| compound | symmetry | method | remark | formation enthalpy [eV atom⁻¹] |
|---|---|---|---|---|
| W3Ti2Si2C7 | R3m | r2SCAN-L | doubtful: it includes the strain energy of another functional's geometry | 0.09 |